formula; symmetry; system; method; remark; lowest-formation-energy charge state in the dislocation core, EF at midgap [e]; stable q (bulk site, EF − EV = Eg/2) [e]
SiC; F-43m; interstitial Li at the Si core of the 90° Shockley partial, Burgers vector 1/6⟨112⟩, line along ⟨110⟩, glide plane (111), core structure: glide set, with the double-period reconstruction, one defect per 12.3 Å of line; HSE06 on r2SCAN geometries; not checked against measurements; 1; 1